Relaxed structures from a DFT study of B on Ga's site at the Ga core of the 90° Shockley partial in GaSb (F-43m)

They can include metastable forms and reference structures, such as a clean host or a free molecule. Learned potentials proposed many of the starting structures, and made any amorphous part.

The defect in the dipole's cell (BGa287Sb288, charge +2), relaxed in r2SCAN:
576
Lattice="21.2393 -21.3152 0.0118 23.7565 21.3152 -0.032 0 0 17.3492" pbc="T T T"
Sb 22.123 -18.204 0.009
Ga 24.6 -17.306 0.009
Sb 16.969 -14.632 0.01
Sb 24.483 -14.649 0.006
Ga 19.478 -13.746 0.012
Sb 11.882 -11.093 0.022
Sb 19.439 -11.083 0.009
Ga 21.948 -10.204 0.004
Sb 29.426 -7.566 -0.006
Sb 21.981 -7.542 0.007
Ga 24.489 -6.656 0.001
Ga 31.919 -6.705 0.015
Ga 9.326 -6.595 0.015
Ga 16.981 -6.642 0
Sb 31.967 -4.054 0.016
Sb 17.1 -3.98 -0.004
Sb 24.608 -3.993 0.003
Sb 9.238 -3.92 0.009
Ga 4.16 -3.097 0.013
Ga 19.65 -3.109 0.001
Ga 27.119 -3.099 -0.007
Sb 20.004 -0.46 0.006
Ga 8.62 0.447 0.044
Ga 1.259 0.453 0.021
Sb 22.855 3.104 -0.004
Sb 38.35 3.063 0.005
Sb 15.512 3.213 -0.007
Ga 17.989 4.05 -0.009
Ga 25.379 4.012 -0.005
Ga 40.845 4.022 -0.011
Sb 33.098 6.606 0.023
Sb 18.065 6.682 0.003
Sb 25.505 6.671 -0.002
Ga 35.627 7.526 -0.005
Ga 20.551 7.561 -0.006
Ga 28.027 7.554 0.001
Sb 20.577 10.209 0.001
Sb 28.072 10.221 -0.002
Ga 15.607 11.032 0.021
Ga 23.065 11.108 -0.008
Ga 30.591 11.111 0.011
Sb 23.03 13.767 -0.01
Sb 30.574 13.786 -0.006
Ga 18.057 14.566 -0.016
Ga 25.524 14.66 -0.013
Sb 25.417 17.321 -0.02
Ga 20.407 18.18 -0.018
Sb 3.813 -0.435 0.072
Ga 33.073 3.912 0.069
Sb 15.584 13.672 0.064
Ga 34.468 -3.262 0.188
Ga 14.979 0.648 0.332
Sb 34.989 -0.681 0.699
Ga 12.653 0.659 1.225
Sb 37.632 -0.661 1.917
Sb 13.207 -3.813 1.963
Sb 11.871 3.134 1.989
Sb 28.185 -14.621 2.149
Sb 30.631 -11.125 2.131
Ga 13.167 -6.514 2.081
Ga 15.841 -3.047 2.14
Sb 31.101 -0.5 2.12
Ga 26.272 0.459 2.093
Ga 42.526 0.474 2.134
Ga 7.028 4.058 2.125
Ga 14.282 4.131 2.122
Ga 9.428 7.554 2.073
Sb 21.659 17.291 2.149
Ga 24.131 18.196 2.146
Sb 23.795 20.858 2.148
Sb 18.388 -18.19 2.177
Ga 20.88 -17.292 2.179
Sb 20.747 -14.638 2.176
Ga 15.654 -13.789 2.181
Ga 23.24 -13.754 2.171
Sb 15.648 -11.098 2.172
Sb 23.195 -11.096 2.169
Ga 33.127 -10.299 2.155
Ga 10.625 -10.155 2.191
Ga 18.171 -10.203 2.18
Ga 25.686 -10.204 2.169
Sb 33.114 -7.671 2.161
Sb 25.712 -7.551 2.169
Sb 10.64 -7.455 2.178
Sb 18.208 -7.528 2.188
Ga 20.735 -6.656 2.177
Ga 28.207 -6.675 2.159
Sb 5.468 -3.961 2.189
Sb 20.86 -3.99 2.186
Sb 28.301 -4.018 2.163
Ga 38.007 -3.278 2.167
Ga 30.796 -3.158 2.187
Ga 23.388 -3.095 2.169
Ga 7.98 -3.021 2.223
Sb 23.719 -0.443 2.155
Ga 18.895 0.446 2.207
Ga 5.121 0.458 2.232
Sb 4.594 3.098 2.168
Sb 19.143 3.102 2.167
Sb 26.634 3.107 2.152
Ga 36.935 3.862 2.168
Ga 21.64 3.999 2.165
Ga 29.206 3.969 2.16
Sb 29.297 6.645 2.162
Sb 36.883 6.572 2.157
Sb 14.347 6.743 2.161
Sb 21.764 6.656 2.165
Ga 31.841 7.51 2.204
Ga 16.844 7.55 2.171
Ga 24.263 7.561 2.165
Sb 16.854 10.185 2.187
Sb 24.309 10.223 2.164
Sb 31.871 10.207 2.178
Ga 19.333 11.081 2.17
Ga 26.815 11.118 2.163
Sb 19.295 13.73 2.168
Sb 26.796 13.784 2.159
Ga 21.771 14.635 2.16
Ga 29.306 14.687 2.164
Ga 35.59 -6.823 2.272
Sb 16.406 -0.436 2.263
Sb 34.288 3.011 2.292
Sb 35.562 -4.19 2.374
Sb 7.724 -0.355 2.395
Ga 33.547 0.444 2.613
Sb 12.624 -0.365 3.806
Ga 12.067 -2.964 4.209
Sb 41.243 -0.462 4.244
Ga 29.867 0.446 4.241
Ga 38.663 0.454 4.198
Ga 10.677 4.09 4.197
Sb 10.654 6.722 4.242
Sb 22.126 -18.203 4.348
Ga 24.604 -17.305 4.348
Sb 24.477 -14.655 4.339
Sb 16.966 -14.642 4.346
Ga 19.478 -13.757 4.344
Ga 26.957 -13.768 4.334
Sb 19.442 -11.094 4.343
Sb 26.904 -11.122 4.332
Ga 29.391 -10.267 4.305
Ga 21.95 -10.214 4.34
Ga 14.387 -10.141 4.325
Sb 21.984 -7.552 4.34
Sb 29.383 -7.631 4.321
Sb 14.402 -7.442 4.294
Ga 31.882 -6.856 4.329
Ga 24.487 -6.659 4.336
Sb 31.882 -4.238 4.328
Sb 24.605 -4 4.334
Ga 4.132 -3.116 4.348
Ga 19.609 -3.083 4.348
Ga 27.11 -3.11 4.328
Sb 3.784 -0.454 4.338
Sb 27.376 -0.454 4.305
Ga 1.269 0.461 4.322
Sb 15.431 3.096 4.271
Sb 22.861 3.104 4.333
Sb 38.322 3.098 4.32
Sb 8.203 3.217 4.32
Ga 17.918 3.979 4.329
Ga 25.389 4.005 4.323
Ga 40.844 4.011 4.308
Sb 18.036 6.635 4.339
Sb 25.515 6.671 4.328
Ga 20.526 7.528 4.332
Ga 35.627 7.514 4.335
Ga 13.13 7.586 4.331
Ga 28.039 7.563 4.326
Sb 13.118 10.211 4.337
Sb 20.565 10.183 4.333
Sb 28.091 10.237 4.327
Ga 23.053 11.092 4.333
Ga 30.613 11.146 4.336
Sb 23.02 13.752 4.329
Sb 30.624 13.836 4.327
Ga 18.059 14.592 4.346
Ga 25.513 14.644 4.325
Sb 25.397 17.304 4.317
Ga 20.417 18.199 4.313
Sb 11.88 -11.099 4.354
Ga 16.951 -6.602 4.353
Ga 9.39 -6.5 4.356
Sb 39.222 -4.074 4.361
Sb 17.037 -3.929 4.362
Sb 9.414 -3.791 4.356
Sb 19.968 -0.435 4.434
Ga 15.107 0.426 4.387
Ga 22.523 0.453 4.363
Sb 30.433 3.063 4.357
Sb 33.091 6.598 4.405
Ga 15.621 11.024 4.364
Sb 15.606 13.653 4.404
Ga 34.291 -3.292 4.541
Ga 33.055 3.901 4.466
Ga 8.787 0.652 4.694
Sb 33.8 -0.698 5.067
Ga 11.074 0.647 5.696
Sb 31.146 -0.676 6.259
Sb 37.67 -0.506 6.429
Ga 42.511 0.459 6.419
Sb 11.828 3.138 6.351
Ga 9.426 7.572 6.429
Sb 18.363 -18.202 6.514
Ga 20.862 -17.307 6.518
Sb 20.737 -14.649 6.517
Sb 28.184 -14.616 6.519
Ga 23.235 -13.77 6.514
Ga 15.697 -13.727 6.511
Sb 15.663 -11.05 6.497
Sb 23.187 -11.111 6.51
Sb 30.629 -11.107 6.478
Ga 33.119 -10.259 6.516
Ga 10.622 -10.162 6.523
Ga 18.188 -10.189 6.508
Ga 25.679 -10.227 6.503
Sb 25.696 -7.575 6.505
Sb 33.111 -7.632 6.526
Sb 10.633 -7.465 6.523
Sb 18.221 -7.525 6.505
Ga 20.745 -6.653 6.506
Ga 28.192 -6.722 6.496
Ga 13.163 -6.541 6.489
Sb 28.253 -4.076 6.5
Sb 5.436 -3.997 6.511
Sb 20.867 -3.993 6.504
Sb 13.207 -3.849 6.469
Ga 30.743 -3.278 6.478
Ga 37.966 -3.172 6.507
Ga 7.939 -3.055 6.508
Ga 23.395 -3.1 6.503
Sb 23.733 -0.45 6.522
Ga 26.246 0.476 6.496
Sb 4.595 3.114 6.506
Sb 19.112 3.088 6.507
Sb 26.613 3.12 6.503
Ga 14.31 4.001 6.459
Ga 21.626 3.983 6.498
Ga 29.165 4.006 6.495
Ga 37.041 3.992 6.525
Ga 7.048 4.064 6.517
Sb 14.333 6.649 6.483
Sb 21.757 6.646 6.502
Sb 29.28 6.671 6.505
Sb 36.948 6.662 6.502
Ga 16.82 7.521 6.509
Ga 24.261 7.545 6.496
Ga 31.817 7.548 6.541
Sb 16.847 10.163 6.531
Sb 24.305 10.208 6.499
Sb 31.86 10.23 6.515
Ga 19.331 11.055 6.502
Ga 26.812 11.097 6.497
Sb 19.306 13.704 6.499
Sb 26.782 13.763 6.493
Ga 21.772 14.644 6.496
Ga 29.29 14.655 6.491
Sb 21.666 17.305 6.487
Ga 24.142 18.209 6.487
Sb 23.827 20.875 6.467
Ga 35.599 -6.807 6.578
Sb 35.57 -4.176 6.647
Ga 15.795 -3 6.551
Sb 7.343 -0.44 6.627
Ga 18.627 0.45 6.588
Ga 4.866 0.453 6.557
Sb 34.521 3.063 6.634
Sb 16.009 -0.338 6.756
Ga 35.242 0.489 6.943
Sb 11.076 -0.393 8.23
Ga 30.135 0.45 8.541
Ga 38.908 0.436 8.548
Ga 10.678 4.091 8.522
Ga 11.724 -2.986 8.55
Sb 27.548 -0.459 8.592
Sb 41.394 -0.465 8.621
Sb 8.267 3.089 8.65
Sb 30.472 3.093 8.634
Sb 10.642 6.715 8.597
Ga 13.132 7.551 8.644
Sb 22.125 -18.205 8.69
Ga 24.607 -17.313 8.689
Sb 24.487 -14.654 8.684
Sb 16.968 -14.631 8.682
Ga 19.479 -13.746 8.685
Ga 26.96 -13.732 8.683
Sb 11.88 -11.089 8.696
Sb 19.439 -11.083 8.681
Sb 26.92 -11.086 8.676
Ga 14.396 -10.166 8.675
Ga 21.948 -10.205 8.677
Ga 29.413 -10.22 8.653
Sb 29.428 -7.572 8.668
Sb 14.428 -7.479 8.653
Sb 21.981 -7.542 8.678
Ga 24.489 -6.657 8.674
Ga 31.92 -6.71 8.689
Ga 9.311 -6.607 8.693
Ga 16.972 -6.635 8.677
Sb 31.968 -4.057 8.689
Sb 39.212 -4.102 8.653
Sb 17.087 -3.973 8.672
Sb 24.608 -3.994 8.674
Sb 9.223 -3.938 8.7
Ga 4.165 -3.095 8.696
Ga 19.638 -3.104 8.677
Ga 27.12 -3.102 8.665
Sb 19.963 -0.453 8.69
Ga 1.263 0.453 8.717
Ga 22.489 0.454 8.664
Sb 22.846 3.102 8.672
Sb 38.35 3.063 8.679
Sb 15.498 3.211 8.678
Ga 33.074 3.913 8.743
Ga 17.979 4.041 8.677
Ga 25.373 4.009 8.67
Ga 40.845 4.023 8.663
Sb 33.098 6.608 8.697
Sb 18.064 6.678 8.679
Sb 25.5 6.669 8.673
Ga 28.023 7.55 8.677
Ga 35.627 7.529 8.669
Ga 20.549 7.558 8.671
Sb 13.124 10.179 8.655
Sb 20.579 10.209 8.676
Sb 28.067 10.216 8.674
Ga 15.612 11.041 8.698
Ga 23.067 11.108 8.668
Ga 30.585 11.103 8.687
Sb 15.586 13.679 8.74
Sb 23.032 13.768 8.665
Sb 30.563 13.777 8.671
Ga 18.06 14.571 8.659
Ga 25.526 14.661 8.664
Sb 25.421 17.323 8.657
Ga 20.409 18.182 8.656
Sb 3.818 -0.434 8.797
Ga 8.596 0.405 8.788
Ga 34.468 -3.263 8.862
Ga 14.878 0.661 9.072
Sb 34.99 -0.682 9.371
Ga 12.585 0.681 10.14
Sb 37.632 -0.661 10.59
Sb 13.202 -3.79 10.713
Sb 11.858 3.201 10.681
Sb 20.746 -14.637 10.85
Sb 28.195 -14.643 10.836
Ga 23.24 -13.754 10.844
Sb 15.647 -11.098 10.843
Sb 23.196 -11.096 10.842
Sb 30.628 -11.112 10.819
Ga 33.128 -10.297 10.835
Ga 25.686 -10.204 10.842
Sb 33.115 -7.669 10.839
Sb 25.713 -7.551 10.841
Ga 20.736 -6.657 10.848
Ga 28.208 -6.678 10.833
Ga 13.161 -6.498 10.791
Sb 28.302 -4.02 10.835
Ga 38.007 -3.277 10.842
Ga 23.389 -3.096 10.839
Ga 15.842 -3.045 10.826
Sb 31.104 -0.501 10.792
Sb 23.72 -0.444 10.821
Ga 26.273 0.459 10.762
Ga 42.518 0.475 10.811
Sb 4.603 3.091 10.849
Sb 19.138 3.096 10.849
Sb 26.635 3.106 10.824
Ga 36.934 3.863 10.841
Ga 7.048 4.025 10.796
Ga 21.637 3.995 10.843
Ga 29.207 3.969 10.833
Ga 14.286 4.154 10.804
Sb 29.297 6.645 10.836
Sb 36.883 6.573 10.83
Sb 21.761 6.654 10.842
Sb 14.351 6.761 10.842
Ga 9.422 7.572 10.774
Ga 16.85 7.558 10.846
Ga 24.261 7.561 10.841
Sb 24.309 10.224 10.841
Ga 19.336 11.084 10.844
Ga 26.816 11.121 10.84
Sb 19.296 13.733 10.843
Sb 26.799 13.788 10.836
Ga 21.772 14.636 10.835
Ga 29.31 14.696 10.842
Sb 21.658 17.292 10.824
Ga 24.13 18.196 10.822
Sb 23.783 20.857 10.829
Sb 18.387 -18.189 10.851
Ga 20.879 -17.29 10.855
Ga 15.653 -13.788 10.852
Ga 10.626 -10.155 10.868
Ga 18.171 -10.204 10.852
Sb 10.637 -7.455 10.856
Sb 18.208 -7.53 10.857
Ga 35.59 -6.821 10.949
Sb 20.862 -3.992 10.853
Sb 5.477 -3.949 10.869
Ga 30.797 -3.16 10.86
Ga 7.983 -2.973 10.907
Ga 18.851 0.441 10.902
Ga 31.842 7.51 10.879
Sb 16.857 10.191 10.863
Sb 31.871 10.207 10.853
Sb 16.345 -0.43 10.972
Ga 5.173 0.456 10.955
Sb 34.288 3.011 10.965
Sb 35.561 -4.188 11.05
Sb 7.805 -0.306 11.201
Ga 33.549 0.444 11.286
Sb 12.471 -0.24 12.791
Ga 12.018 -2.901 12.937
Sb 41.233 -0.463 12.918
Ga 29.869 0.447 12.912
Ga 38.656 0.454 12.873
Sb 15.429 3.097 12.946
Ga 10.668 4.115 12.878
Sb 10.662 6.735 12.938
Sb 22.128 -18.199 13.022
Ga 24.606 -17.3 13.019
Sb 24.475 -14.651 13.014
Sb 16.966 -14.645 13.016
Ga 19.477 -13.757 13.016
Ga 26.956 -13.767 13.006
Sb 11.881 -11.102 13.029
Sb 19.442 -11.095 13.015
Sb 26.903 -11.12 13.005
Ga 29.388 -10.259 12.991
Ga 14.391 -10.153 13.001
Ga 21.95 -10.214 13.011
Sb 21.986 -7.552 13.011
Sb 29.381 -7.625 13.001
Sb 14.412 -7.457 12.974
Ga 31.882 -6.854 13.006
Ga 24.488 -6.658 13.007
Ga 16.959 -6.61 13.026
Ga 9.391 -6.508 13.034
Sb 31.881 -4.236 13.004
Sb 39.221 -4.074 13.036
Sb 24.607 -3.999 13.004
Sb 17.051 -3.939 13.034
Sb 9.399 -3.802 13.035
Ga 4.127 -3.113 13.022
Ga 19.621 -3.09 13.021
Ga 27.112 -3.109 13
Sb 3.771 -0.453 13.015
Sb 27.379 -0.454 12.973
Ga 1.259 0.464 12.997
Ga 22.536 0.452 13.03
Sb 22.867 3.104 13.006
Sb 30.434 3.063 13.03
Sb 38.319 3.098 12.994
Sb 8.227 3.192 13.008
Ga 17.918 3.98 13.008
Ga 25.394 4.006 12.996
Ga 40.842 4.01 12.981
Sb 18.032 6.633 13.015
Sb 25.517 6.671 13.002
Ga 20.523 7.528 13.009
Ga 35.628 7.512 13.01
Ga 13.136 7.591 13.017
Ga 28.04 7.563 13
Sb 13.121 10.214 13.018
Sb 20.563 10.182 13.009
Sb 28.091 10.237 13.002
Ga 15.622 11.026 13.041
Ga 23.051 11.092 13.009
Ga 30.613 11.145 13.012
Sb 23.019 13.751 13.004
Sb 30.624 13.834 13.003
Ga 18.058 14.592 13.022
Ga 25.512 14.644 13
Sb 25.394 17.303 12.992
Ga 20.414 18.199 12.988
Sb 19.987 -0.442 13.098
Ga 15.055 0.441 13.112
Ga 33.056 3.9 13.14
Sb 33.091 6.597 13.08
Sb 15.606 13.654 13.081
Ga 34.291 -3.291 13.216
Ga 9.108 0.727 13.6
Sb 33.8 -0.696 13.742
B 11.133 0.733 14.434
Sb 31.145 -0.673 14.934
Sb 11.756 2.941 14.958
Sb 13.23 -3.864 15.122
Sb 37.669 -0.506 15.105
Ga 42.5 0.46 15.091
Ga 14.246 3.914 15.132
Ga 9.427 7.575 15.118
Sb 23.811 20.872 15.134
Sb 18.36 -18.201 15.187
Ga 20.859 -17.304 15.19
Sb 20.734 -14.647 15.19
Sb 28.184 -14.606 15.189
Ga 23.231 -13.766 15.186
Ga 15.7 -13.736 15.184
Sb 15.67 -11.064 15.168
Sb 23.185 -11.107 15.184
Sb 30.63 -11.104 15.16
Ga 33.119 -10.256 15.195
Ga 10.626 -10.166 15.199
Ga 18.191 -10.195 15.182
Ga 25.675 -10.222 15.173
Sb 25.694 -7.57 15.178
Sb 33.11 -7.629 15.203
Sb 10.64 -7.47 15.198
Sb 18.229 -7.531 15.178
Ga 20.751 -6.657 15.179
Ga 28.189 -6.715 15.173
Ga 13.173 -6.555 15.163
Sb 28.251 -4.07 15.176
Sb 5.433 -3.997 15.182
Sb 20.877 -3.998 15.177
Ga 30.742 -3.275 15.153
Ga 37.965 -3.172 15.183
Ga 7.929 -3.052 15.179
Ga 23.403 -3.101 15.177
Ga 15.818 -3.01 15.221
Sb 23.747 -0.451 15.19
Ga 4.896 0.471 15.197
Ga 26.256 0.477 15.166
Sb 4.598 3.128 15.176
Sb 19.125 3.089 15.178
Sb 26.617 3.121 15.176
Ga 21.636 3.985 15.17
Ga 29.168 4.007 15.169
Ga 37.04 3.991 15.201
Ga 7.048 4.076 15.178
Sb 14.3 6.588 15.159
Sb 21.76 6.647 15.176
Sb 29.282 6.671 15.179
Sb 36.949 6.66 15.177
Ga 16.791 7.486 15.184
Ga 24.263 7.546 15.171
Ga 31.819 7.548 15.216
Sb 16.832 10.138 15.206
Sb 24.306 10.209 15.174
Sb 31.863 10.23 15.189
Ga 19.318 11.041 15.177
Ga 26.813 11.099 15.172
Sb 19.299 13.692 15.174
Sb 26.784 13.764 15.167
Ga 21.765 14.637 15.17
Ga 29.291 14.657 15.166
Sb 21.66 17.3 15.161
Ga 24.135 18.206 15.16
Ga 35.598 -6.806 15.254
Sb 35.569 -4.175 15.323
Sb 7.382 -0.43 15.259
Ga 18.678 0.447 15.254
Sb 34.52 3.062 15.31
Sb 16.08 -0.351 15.409
Ga 35.241 0.489 15.62
Sb 11.078 -0.289 16.611
Ga 11.722 -2.92 17.129
Ga 38.907 0.436 17.225
Ga 30.134 0.45 17.217
Ga 10.686 4.006 17.168
Ga 26.951 -13.72 17.347
Sb 26.917 -11.077 17.346
Ga 14.403 -10.186 17.344
Ga 29.411 -10.212 17.328
Sb 14.443 -7.506 17.314
Sb 39.21 -4.106 17.327
Sb 27.546 -0.457 17.269
Sb 41.393 -0.467 17.297
Ga 22.518 0.456 17.335
Sb 8.24 3.112 17.327
Sb 30.471 3.093 17.31
Sb 10.652 6.653 17.254
Ga 13.124 7.534 17.314
Sb 13.121 10.165 17.327
